hexagonal La2O3 (space group P-3m1), Y on La's site next to a vacancy of O, charge +2, on the O site with 4 La at 2.37 to 2.45 Å, atom: Y with 6 O at 2.26 to 2.39 Å, part of the defect
functional: HSE06 ΔSCF on r2SCAN geometries
remark: such values missed their lab check, which had only other elements
Y 3d XPS chemical shift vs. Y on the La site (q = 0): -0.11 eV

O interstitial near the amorphous Al2O3/amorphous SiO2 interface, 2.0 Å from interface 1 in a-Al2O3, bonded to 3 Al for q = +2 and to 4 Al for q = -2
functional: HSE06 hybrid DFT
remark: one site in one model; a metastable level; the glass itself may hold the carrier; includes a wider rearrangement of the stack; not converged with the cell's size; an unsure charge correction; this method missed its lab check; includes rebonding
charge transition level above the a-Al2O3 VBM for -1 → -2, at the fixed geometry of the initial charge state: 3.22 eV
Franck-Condon relaxation energy in charge state -2 after the vertical transition from -1: 2.46 eV
total mass-weighted displacement, -1/-2: 17.1 amu^½ Å